Computed values

YPtAs (space group P63/mmc); r²SCAN+rVV10 (remark: metallic, and in good metals electrons carry most of the heat); electronic thermal conductivity at room temperature from the Wiedemann–Franz law (r2SCAN): 17.00 W m-1 K-1; Debye-averaged speed of sound: 2.55 km s⁻¹; maximum speed of sound in any direction: 4.92 km s⁻¹; minimum sound velocity over all directions: 2.17 km s⁻¹; longitudinal acoustic impedance of the polycrystalline aggregate: 44.1 MRayl; Cahill's glass limit of the phonon thermal conductivity at room temperature: 0.64 W m-1 K-1
TaMoN (space group P4/nmm); r²SCAN+rVV10 (remark: metallic, and in good metals electrons carry most of the heat); electronic contribution to the thermal conductivity (WF law, PBEsol with SOC, 300 K): 63.00 W m-1 K-1; Debye-averaged speed of sound: 4.17 km s⁻¹; maximum speed of sound in any direction: 7.13 km s⁻¹; minimum sound velocity over all directions: 3.39 km s⁻¹; longitudinal acoustic impedance of the polycrystalline aggregate: 87.1 MRayl; Cahill's glass limit of the phonon thermal conductivity at room temperature: 1.22 W m-1 K-1